First-principles data

[GGA-PBEsol] Be2Mn (space group P63/mmc): ρ = 4.946 g/cm³, mean nearest-neighbor separation = 2.144 Å, unit-cell parameter a = 4.111 Å, unit-cell parameter c = 6.695 Å, average Mn-site bond length (16 nearest neighbors) = 2.433 Å; vs experimental value: density 4.494 g/cm³ (X-ray density), a = 4.231, c = 6.909 Å (MgZn2 type)
[LDA] ordered Ge0.125Si0.875 (space group Amm2, #38), (100) plane strained biaxially by -1%: orientationally averaged effective hole mass (harmonic average) = 0.219 m_0, energy relative to the unstrained structure = 2.568 meV atom⁻¹, ⟨σ∥⟩ (tension positive) = -2.127 GPa
[r²SCAN] BaCr2Ga2O7 (space group C2/c, #15): magnetic moment = 0.50 μB per atom
[GGA-PBE] lanthanum digermanide (space group I4/mmm, #139) (remark: doubtful: it includes the strain energy of another functional's geometry): ΔEf = -0.44 eV atom⁻¹
[r²SCAN] Sr2HfTiO6 (space group C2/m) (remark: doubtful): electron effective mass m* = 0.78 m_0
[GGA-PBE] CdHgSeTe (space group R3m, #160): mean atomic volume = 33.3 Å3/atom
[rigid-ion Morse (force field)] calcium magnesium oxide (space group R-3m, #166): mean atomic volume = 11.5 Å3/atom
[GGA-PBE] LaAlO3 (space group I4/mcm), +2% uniaxial strain along [001]: unit-cell parameter a = 5.352 Å, unit-cell parameter c = 7.815 Å, ρ = 6.346 g/cm³, mean nearest-neighbor separation = 2.046 Å, shortest La–neighbor distance in the first coordination shell = 2.542 Å, maximum first-shell La–neighbour separation r_max = 2.911 Å; vs experimental value: unstrained LaAlO3 (pseudocubic perovskite, R-3c): density 6.51 g/cm³ (single crystal, 298 K)
[GGA-PBEsol] B32 LiCd: ΔEf = -0.27 eV atom⁻¹
[GGA-PBEsol] Mn2AlP2 (space group Cmmm, #65): mean density of states in a window of roughly ±0.2 eV centred on EF = 0.737 states/eV per atom, spin polarization around the Fermi energy = -8.38 %, maximum atom-resolved spin moment = 1.723 μB
[r²SCAN] TiGe3O8 (space group C2/m), +2% biaxial strain in the (010) plane, other dimensions held: electron effective mass m* = 1.26 m_0
[HSE] BAl3N4 (space group P3m1): theoretical direct gap Eg,dir = 5.525 eV
[GGA-PBEsol] Ta3C2 (space group P63/mmc): ΔEf = -0.38 eV atom⁻¹
[GGA-PBE] hexagonal Gd2O3 (space group P-3m1): theoretical band gap = 2.94 eV; vs experimental value: Gd2O3 (Ia-3): band gap 5.3 eV (approximate)
[LDA] TiSiC2 (space group P-6m2, #187): mean density of states in a window of roughly ±0.2 eV centred on EF = 0.113 states/eV per atom
[revTPSS] Na3NbS4 (space group I-43m, #217): ΔEf = -1.12 eV atom⁻¹
[GGA-PBE] BaCaTi2O6 (space group Imm2, #44): orientationally averaged effective hole mass (harmonic average) = 1.431 m_0
[LDA] PbZnSe2, sheet (remark: without LO-TO splitting): top zone-centre optical mode = 265 1/cm
[r²SCAN] CaNSe3 (space group R-3, #148): theoretical band gap = 0.00 eV
[PET-MAD-S 1.6 (machine-learned potential)] GaIn2PAs2 (space group I-4m2) (remark: without LO-TO splitting): top zone-centre optical mode = 310 1/cm
[PET-MAD-S 1.6+D3(BJ) (machine-learned potential)] CdBeSSe (space group P3m1): bulk modulus = 64 GPa
[r2SCAN+D3(BJ)] In3P2As (space group P3m1, #156): ΔEf = -0.37 eV atom⁻¹
[PBE+D3(BJ)-ATM] rutile TiO2 (space group P42/mnm), -2.4% uniaxial strain along [001]: lowest q = 0 optical phonon frequency ν_opt (minus sign if imaginary) = 87.18 1/cm, average electronic part of the relative permittivity = 7.682, long-wavelength refractive index n∞ averaged over polarisation directions = 2.772; vs experimental value: unstrained TiO2 (rutile, P42/mnm): electronic permittivity 7, refractive index 2.7 (visible)
[GGA-PBEsol] niobium diselenide, sheet, -0.5% in-plane biaxial strain: work function Φ = 5.56 eV
[GGA-PBE] YGaAl2N4 (space group Cm): mean atomic volume = 12.9 Å3/atom
[PET-MAD-S 1.6 (machine-learned potential)] Al2AsN (space group P4/mmm, #123), ε_[100] = -1.5%, uniaxial: energy relative to the unstrained structure = 2.579 meV atom⁻¹, tension-positive uniaxial stress = -4.035 GPa
[r2SCAN+rVV10] WPt (space group P4/nmm): DOS at EF = 0.515 states/eV per atom, ⟨vF⟩ = 5.992 10⁵ m/s
[PBE+D3(BJ)] GeSiSb2 (space group R3m): ΔEf = 0.29 eV atom⁻¹
[GGA-PBEsol] Ti4S5TeSe2 (space group Cm, #8): mean atomic volume = 20.3 Å3/atom
[GGA-PBEsol] Cd2ZnF6 (space group P-3m1): elastic stiffness coefficient c33 = 148.7 GPa, elastic stiffness coefficient c44 = 49.90 GPa, ν (Hill average) = 0.406, vL (polycrystal) = 4.823 km s⁻¹, isotropic aggregate VS = 1.921 km s⁻¹, Debye temperature from elastic constants = 281.6 K
[LDA] MnCdO2 (space group P4/mmm, #123), fixed MgCdO2 cell: mean density of states in a window of roughly ±0.2 eV centred on EF = 0.190 states/eV per atom, ⟨vF⟩ = 3.181 10⁵ m/s, spin polarization around the Fermi energy = 49.54 %, maximum atom-resolved spin moment = 4.394 μB
[RPBE] Sr2RuSnO6 (space group C2/m, #12): mean density of states in a window of roughly ±0.2 eV centred on EF = 0.508 states/eV per atom, spin polarization around the Fermi energy = -99.94 %, maximum atom-resolved spin moment = 1.407 μB